We ran MGGAC on LaSc2InN4 (space group Pmmm) (on the lattice of YSc2InN4) (remark: doubtful: the gap is so narrow that the bands may be crossed or inverted) and found that its theoretical electronic band gap is 0.14 eV.